Cr3 Mo4 [I4/mmm], (100) face, t_film = 4.5 Å
functional: hybrid DFT (HSE06)
workfunction: 3.88 eV

Ir2 La1 Sb1 Sn1 [P4/nmm], (100) face, t_film = 4.4 Å
functional: r2SCAN+SOC
workfunction: 3.79 eV

Ag1 Sc1 Sn1 [P-6m2], (11-20) face, t_film = 11.7 Å
functional: vdW-DF
workfunction: 3.97 eV

C1 Mn6 N2 [P-31m], (11-20) face, t_film = 9.4 Å
functional: DFT (r2SCAN)
remark: doubtful
workfunction: 3.54 eV

Ag1 Bi1 Sn1 [R-3m], (11-20) face, t_film = 4.5 Å
functional: DFT (r2SCAN)
workfunction: 4.35 eV

NbMo3S4Se4 [Cm], sheet, 1 layer
functional: HSE06+D3(BJ)
workfunction: 5.83 eV

Ag1 Al3 Cu1 [I4mm], (110) face, t_film = 5.9 Å
functional: DFT (PBEsol)
workfunction: 4.50 eV

Ba1 Cu4 P2 [C2/m], (110) face, t_film = 11.4 Å
functional: MS0
workfunction: 4.36 eV

B2 AgCd, (110) face, t_film = 14.1 Å
functional: r2SCAN+rVV10
remark: doubtful: the cells may differ in a second way, such as a distortion that only some of them made, so their differences needn't come from the stated change
workfunction: 4.41 eV

Al3 Ca2 Rh1 [P63/mmc], (10-10) face, t_film = 4.8 Å
functional: hybrid DFT (HSE06)
workfunction: 2.94 eV

Co1 Ni4 Pd1 [P3m1], (11-20) face, t_film = 5.1 Å
functional: DFT (PBEsol)
workfunction: 4.64 eV

Al1 Te2 Y6 [P-62m], (10-10) face, t_film = 14.2 Å
functional: HISS
workfunction: 2.97 eV

Mo1 P1, (110)-oriented film, approximately 8 Å thick
functional: TM
workfunction: 4.39 eV

InAuSb2 [P3m1], (11-20) surface, 8.6 Å film
functional: DFT (r2SCAN)
remark: doubtful
workfunction: 4.49 eV

Ga1 Te1 Y2 [Cmcm], (001) face, t_film = 4.1 Å
functional: r2SCAN+SOC
workfunction: 2.88 eV

Cs4 O4 Ru1, (010)-oriented film, film thickness ~13 Å, plane indexed on the ordered lattice, S replacing the outermost O atoms
functional: DFT (PBEsol)
workfunction: 1.79 eV

Mo1 Te4 Zr1 [Cm], two-dimensional structure, 1L
functional: DFT (r2SCAN)
workfunction: 5.35 eV

C2 Ti1 Zr2 [C2/m], (010) face, t_film = 7.0 Å
functional: HSE12s
workfunction: 3.66 eV

AuZnGe [F-43m], (110) surface, 4.3 Å film
functional: optB88-vdW
workfunction: 4.47 eV

Cd4FeOSe4 [I-4], (100) surface, 4.5 Å film
functional: DFT (PBEsol)
workfunction: 5.16 eV

Se2 Te1, Ga_Te in a sheet, 1 out of 16
functional: r2SCAN+D3(BJ)-ATM
workfunction: 5.71 eV

Cu3 Ni4 Zn1 [I4/mmm], (100) face, t_film = 7.9 Å
functional: r2SCAN+rVV10
remark: doubtful: the cells may be in different spin or electronic states, so their differences needn't come from the stated change
workfunction: 5.02 eV

Co3 Pd1 [P63/mmc], (10-10) face, t_film = 8.9 Å
functional: DFT (PBEsol)
workfunction: 4.90 eV

S5 Sc5 Se1 [C2/m], (100) face, t_film = 10.9 Å
functional: hybrid DFT (HSE06)
remark: doubtful
workfunction: 3.27 eV

Cu2 Ge1 Se2 Te1 [Imm2], (100) face, t_film = 8.1 Å
functional: DFT (PBEsol)
workfunction: 5.00 eV

Au5 Ga2 Ge2 [C2/m], (100) face, t_film = 10.7 Å
functional: BEEF-vdW
workfunction: 4.67 eV

Ag1 Ba4 Ge1 [C2/c], (001) face, t_film = 6.2 Å
functional: r2SCAN+SOC
workfunction: 2.41 eV

In5 Sr1 [Cmmm], (100) face, t_film = 4.7 Å
functional: HISS
remark: doubtful
workfunction: 3.74 eV

In1 Ni3 [Pm-3m], (311) face, t_film = 4.4 Å
functional: DFT (PBEsol)
workfunction: 4.55 eV

Sb3 Se4 [R-3m], two-dimensional structure, N = 2 layers
functional: MS0
workfunction: 4.56 eV

Se6 Sn2 Zr1, Sb_Se in a sheet, 1 out of 24
functional: hybrid DFT (HSE06)
remark: doubtful
workfunction: 5.41 eV

SnSbTe3 [P21/m], sheet, 1 layer
functional: optPBE-vdW
workfunction: 5.02 eV